{"formula": "InGa5Al2N8", "sg": "P-42m", "xc": "DFT-HSE06", "calculated minimum direct band gap [eV]": 3.063}